First-principles data

r2SCAN+SOC gives Li<sub>2</sub>O<sub>3</sub>Re [R-3c, no. 167] an orbital moments (spins along c, Re) of -0.105 μB and an orbital moments (spins along a, Re) of -0.127 μB. r2SCAN meta-GGA gives the V<sub>Ge</sub><sup>×</sup> defect in tetragonal CdCu<sub>2</sub>GeSe<sub>4</sub> (at the Ge-rich extreme) (remark: ends as Cu on Ge's site beside a vacancy of Cu) a defect formation energy of 1.51 eV.